DFT results

Compound & System & Method & Remark & Result \\
\hline
Si(100)-(2×1), with one NH2 and one H on each dimer, and every NH2 on the same side of the row & reaction N-H* + MgCp2 → N-Mg(C5H5)* + CpH (first ligand exchange), 1.18 nm² cell & RPBE//r2SCAN+rVV10 & not checked against measurements; a ligand has slipped in that state & adsorption energy before reaction (negative if bound) 0.40 eV \\
silanol-terminated SiO2(101) in the α-cristobalite structure, α_OH = 4.9 OH/nm² (single silanols only) & reaction O-MoCl4* + AlEt3 → O-MoEtCl3* + AlEt2Cl (ligand swap with a co-reactant; following O-H* + MoCl5 → O-MoCl4* + HCl; the grafted Mo is bonded to one O of the surface), 1.63 nm² surface cell & r2SCAN+rVV10 & not checked against measurements & adsorption energy before reaction (negative if bound) -1.58 eV; reaction energy (from the separated reactants to the separated products) -1.04 eV; reaction energy (from the separated reactants to the separated products, at the best site found) -1.09 eV; reaction energy (from the separated reactants to the adsorbed products, before desorption) -2.39 eV; desorption energy of the gaseous product 1.35 eV \\
unpassivated, adsorbate-free Si(001) surface, 2×1 & reaction SiH2Cl2(g) → SiHCl2* + H* (dissociative adsorption) at the two atoms of one dimer (bare Ge and bare Ge), 2.36 nm² surface cell & r2SCAN+rVV10 & not checked against measurements & adsorption energy before reaction (negative if bound) -0.46 eV; reaction energy (from the separated reactants to the product) -1.74 eV \\